Computed values

Q: What does PBEsol on HSE06 geometries give for the (H_i–Sn_Ge) defect complex in zinc-blende SiGe [F-43m, #216] (an ordered alloy, charge 0, spin 1/2, about C3v symmetry, nucleus: Ge with 4 Si at 2.40 Å, 4.04 Å from the atom with the most spin, mean of 3 alike) (remark: this charge is never the stable one; sensitive to the k-mesh; rough, as it's sensitive to the k-mesh; the isotropic part lacks core polarization)?
A: The isotropic ⁷³Ge hyperfine coupling a is -1.86 MHz and the axial ⁷³Ge hyperfine coupling b (A∥ = a + 2b) is -1.20 MHz.

Task: estimate the DD-PBE0 on HSE06 geometries result for C_i in Ge (at the measured lattice, charge +1, spin 1/2, about C2v symmetry, nucleus: Ge with 4 Ge at 2.39 to 2.45 Å, 3.53 Å from the atom with the most spin, mean of 2 alike) (remark: the isotropic part lacks core polarization).
Answer: isotropic ⁷³Ge hyperfine coupling a -13.2 MHz and axial ⁷³Ge hyperfine coupling b (A∥ = a + 2b) -2.47 MHz

Q: What does r2SCAN on HSE06 geometries give for the (V_O–V_O) defect complex in rutile GeO2 (charge +1, spin 1/2, about C2h symmetry, nucleus: Ge with 4 O at 1.86 to 1.97 Å, with the most spin, mean of 2 alike) (remark: the isotropic part lacks core polarization)?
A: The isotropic ⁷³Ge hyperfine coupling a is -551 MHz and the axial ⁷³Ge hyperfine coupling b (A∥ = a + 2b) is -7.54 MHz.